{"compound": "CuIn", "space_group": "P6/mmm", "method": "r2SCAN", "volume [Å³ per atom]": 18.3}
{"compound": "ScCu (B2) at Cu richness 0.2", "method": "PBE (five facets)", "share of {100} facets [%]": 33.3, "mean work function [eV]": 3.28, "mean surface stress [N/m]": 0.997}
{"compound": "ScRuH", "space_group": "Pmma", "system": "(010) slab", "method": "r2SCAN", "work function [eV]": 2.68}
{"compound": "RbPd₂P₂", "space_group": "I4/mmm", "method": "r2SCAN", "density [g/cm³]": 5.25, "energy above competing phases [meV/atom]": 76, "cohesive energy [eV/atom]": 3.65, "states at Fermi level [per eV per atom]": 0.43}
{"compound": "1:1:1 F/H/NH₂-terminated 3C-SiC(111) (Si face, −3% strain)", "method": "PBEsol", "remark": "counted from the hydrogen-terminated face", "added surface stress [N/m]": -0.401}
{"compound": "Hf₄NS", "space_group": "P6₃/mmc", "system": "(0001) slab", "method": "r2SCAN", "work function [eV]": 5.06}
{"compound": "TlZnAsS3", "space_group": "Cmce", "system": "(001) surface", "method": "DD-RSH-CAM, with the vacuum from r²SCAN+rVV10", "ionisation energy by DD-RSH-CAM [eV]": 5.25, "electron affinity by DD-RSH-CAM [eV]": 2.48}
{"compound": "ZrIr₄AuAl₂", "space_group": "P4/mmm", "system": "(112) slab", "method": "r2SCAN", "work function [eV]": 5.05}
{"compound": "scandium aluminate", "space_group": "R3c", "method": "r²SCAN+rVV10", "magnetic moment [μB per atom]": 0.00}
{"compound": "Ba3ClF5", "space_group": "P4/mmm", "method": "r2SCAN", "formation energy [eV per atom]": -3.87}
{"compound": "LiCaH₃", "space_group": "R3̄c", "method": "r2SCAN", "volume [Å³ per atom]": 9.7}
{"compound": "Zr4Cu7Al4", "space_group": "P-43m", "method": "r2SCAN", "magnetic moment [μB per atom]": 0.00}